Compound & Space group & Case & Method & Remark & Largest atomic spin magnetic moment [Bohr magnetons] \\
\hline
monoclinic NiCuO2 & C2/m & - & TASK & doubtful & 1.533 \\
orthorhombic VAg2BaS4 & I222 & - & HSE & - & 1.066 \\
M-yttrium tantalate & C2/c & H_O center (3-fold site), 1 in 16 & OFR2 & doubtful: differences from other cells or methods may come from unequal k-meshes, smearings or other settings & 0.597 \\
tetragonal BiLaO2Te & I4mm & neutral V_La center, 25-atom cell & r2SCAN+rVV10 & doubtful: the cell, or its vacuum, may be too small for this result & 0.336 \\